DFT results

Sr3Mg2In4 in C2/m was studied in r2SCAN, where its V/N equals 31.1 Å³/atom.